Calculated properties

| Formula | Symmetry | System | Functional | Remark | Result |
|---|---|---|---|---|---|
| Al3N4Sc | Cm, no. 8 | (11-1) surface plane, ScAlN2 termination above Al2N2, from the bulk band edges | r2SCAN | - | electron affinity χ 0.0 eV |
| BaPt2S3 | P41212, no. 92 | (100) surface plane, Pt termination above S | r2SCAN | - | surface energy 0.9 J/m^2 |
| AlAuS2 | Pccm, no. 49 | - | r2SCAN+rVV10 | - | energy above the convex hull 65 meV/atom; cohesive energy E_c 4.21 eV/atom; mass density 5.42 g/cm^3; SOC-corrected formation energy -0.773 eV/atom |
| Bi3In5S12 | C2/m, no. 12 | S_i defect | r2SCAN with HSE06 band edges | further charges may be stable | (0/−2) thermodynamic transition level above the valence band edge 2.08 eV; (0/−2) thermodynamic transition level below the conduction band edge 0.01 eV |